4H-SiC [P6₃mc], (P(C)–Mg(Si)) defect complex, on the quasi-cubic site of C and the quasi-cubic site of Si, net spin 3 μB at charge +2 and 2 μB at charge +1 by HISS (remark: the spin is unsure; such values missed their lab check) -> vertical emission energy if radiative (electron capture at charge +2) 2.89 eV, vertical photoionization energy (hole release from charge +2) 0.79 eV
monoclinic ZrO₂, Mn(Zr) center, net spin 3 μB at charge 0 and 4 μB at charge -1 by HISS (remark: such values missed their lab check) -> vertical emission energy if radiative (electron capture at charge 0) 2.57 eV, vertical photoionization energy (electron release from charge -1) 5.42 eV
ordered Hf₀.₅Zr₀.₅O₂ [Pc], N(O) center, on the O site with 2 Hf + 2 Zr neighbours at a mean 2.19 Å, net spin 0 μB at charge +7 and 1 μB at charge +6, in a metastable form at charge +6 by HSE06 hybrid DFT (remark: it has rearranged away from the named sites; one charge is never the lowest (negative U); an unsure charge correction; a lower structure may be missing; the host also self-traps holes; such energies were too low in their lab check) -> vertical emission energy if radiative (hole capture at charge +6) 2.59 eV
Si2N2O [Cmc21], Ni on Si's site, net spin 4 μB at charge 0 and 3 μB at charge -1 by HISS (remark: the spin is unsure; such values missed their lab check) -> vertical emission energy if radiative (electron capture at charge 0) 4.92 eV, vertical photoionization energy (electron release from charge -1) 6.82 eV, vertical emission energy if radiative (hole capture at charge -1) 0.61 eV, vertical photoionization energy (hole release from charge 0) 2.51 eV